Computed values

SevenNet-l3i5 (machine-learned potential) predicts that Ba3GeO [Pm-3m] has a ΔEf of -1.3 eV atom⁻¹.